Calculated properties

[r2SCAN meta-GGA] one N atom replacing one O atom in amorphous In-Ga-Zn oxide (In:Ga:Zn atomic ratio 3:1:1), on a threefold-coordinated O site with Zn (1.91, 1.94 Å) and In (2.10 Å) neighbors in the pristine host (remark: a learned potential made the glass; not checked against measurements, and a related check on crystals missed; a single hole may be bound too weakly; one site in one model; may include the glass's own relaxation; in a larger cell the conduction band may take its electrons): (0/-1) defect level below the bottom of the conduction band = -0.19 eV, (0/-1) defect level above the top of the valence band = 1.33 eV
[RPBE//r2SCAN+rVV10] 4H-SiC(0001), with one H on each top Si atom, after adsorbing 4.1 H per nm², removal of one surface atom as CH4(g), 0.98 nm² surface cell (remark: not checked against measurements; a rebuilt layer, which a real surface needn't reach; an upper bound; on the hexagonally stacked one of this polytype's two terraces): removal energy at the easiest site found, with any ligands taken from the surface = 1.38 eV
[transition-state theory with Eckart tunneling on r2SCAN-D4//ωB97X-D3(BJ)] bimolecular gas-phase insertion step SiH2 + Ta(CH3)3Cl2 → Ta(SiH2CH3)(CH3)2Cl2 (remark: the same calculation in ωB97M-V missed its lab check on rates; a lower saddle may exist; may be far slower at low pressure): base-10 logarithm of the limiting high-pressure rate constant k_∞ in cm³ molecule⁻¹ s⁻¹ at 100 °C = -15.4, base-10 logarithm of the limiting high-pressure rate constant k_∞ in cm³ molecule⁻¹ s⁻¹ at 200 °C = -14.9, base-10 logarithm of the limiting high-pressure rate constant k_∞ in cm³ molecule⁻¹ s⁻¹ at 300 °C = -14.6, base-10 logarithm of the limiting high-pressure rate constant k_∞ in cm³ molecule⁻¹ s⁻¹ at 400 °C = -14.3
[ωB97M-V/SMD//B3LYP-D4 with 12 explicit outer waters] dissociation of aqueous NH4⁺ into H⁺ and NH3 (remark: the method's mean absolute error on like measurements is 1.1 log units): acid dissociation exponent at 25 °C = 8.1, standard free energy of reaction (ΔG°_r, 25 °C) = 46.2 kJ/mol
[r2SCAN meta-GGA] the Σ5 (001) twist grain boundary in fcc Al: minimum Al-Al internuclear distance = 2.61 Å
[r2SCAN+rVV10//rev-vdW-DF2] CHNH(a) → CH(a) + NH(a), θ-CuAl2(001), Al termination (remark: not checked against measurements): reaction energy with each species adsorbed separately = -1.64 eV
[RPBE//rev-vdW-DF2] reaction Co(CH3CH(CH2)CH3)(tmeda)Cl* → Co(tmeda)Cl* + CH3CH(CH2)CH3* on Al/Co-terminated CoAl(110), tmeda: tetramethylethylenediamine (remark: a bond is so stretched that an adsorbate may be little more than its pieces; the barrier may be far too high, as the path may not begin at the reactant's lowest pose): activation energy (E_a) relative to the adsorbed reactant state = 0.50 eV
[rev-vdW-DF2] Hf(NEtMe)4 adsorbed on bare NiSi(010), in the setting Pnma, whose b is the shortest axis, coverage 0.44 per nm², intact (remark: not checked against measurements; the thin slab distorts; the surface is metastable, as it has a lower form): binding energy to the surface (negative if bound) = -2.59 eV
[r2SCAN meta-GGA] amorphous gallium zinc oxide with an atomic Ga:Zn ratio of 1:5, O atom (neighbours Ga at 1.85 Å (which has 4 O), Zn at 1.90 Å (3 O), Zn at 1.98 Å (4 O); 3.45 Å from the defect) at an O vacancy holding one H (charge 0; as H on metal; the missing O was bonded to 4 Zn; nearest metals Zn at 1.9 Å, Zn at 1.9 Å, Zn at 1.9 Å, Zn at 2.7 Å and Zn at 2.9 Å) (remark: a learned potential made the glass; it may ionize in a larger cell; this form is never the stable one in HSE06): site-projected s spin magnetisation (PAW sphere) = 0.007 electrons, on-site p spin magnetisation within the PAW radius = 0.064 electrons
[r2SCAN+rVV10] HfO2 (polar orthorhombic, Pca2_1) co-doped with La on 6.25% and Sc on 6.25% of cation sites, with charge-compensating vacancies on 3.12% of the O sublattice, 0 GPa, Hf28La2Sc2O62 quasirandom supercell, single configuration (remark: not checked against measurements): average ion-clamped dielectric constant ε_∞ = 4.70
[r2SCAN meta-GGA] amorphous gallium zinc oxide with an atomic Ga:Zn ratio of 1:1, O atom (neighbours Ga at 1.90 Å (which has 4 O), Ga at 1.92 Å (4 O), Ga at 2.12 Å (4 O), Zn at 2.38 Å (5 O); 1.84 Å from the defect) at an O vacancy (charge +1; the missing O was bonded to 1 Ga and 2 Zn; nearest metals Ga at 1.6 Å, Zn at 1.6 Å, Zn at 2.5 Å, Ga at 3.3 Å and Ga at 3.3 Å) (remark: a learned potential made the glass; this form is never the stable one in HSE06): site-projected s spin magnetisation (PAW sphere) = 0.011 electrons, on-site p spin magnetisation within the PAW radius = 0.077 electrons
[r2SCAN+rVV10] amorphous SiO2 surface with an OH density of 4.1 nm⁻², reaction O-H* + HfCp(NMe2)3 → O-Hf(C5H5)(NMe2)2* + HNMe2 (HfCp(NMe2)3 = (cyclopentadienyl)tris(dimethylamido)hafnium) at a full inhibitor layer of trimethoxy(propyl)silane (bound by Si(nPr)(OMe)3 + H* → SiC5H13O2* + CH4O; 2.8 per nm²), less one molecule per cell,, 1.45 nm² supercell (remark: not checked against measurements; one patch of a glass that a learned potential made; the slab has a lower form): overall reaction energy, separated reactants to separated products = -0.63 eV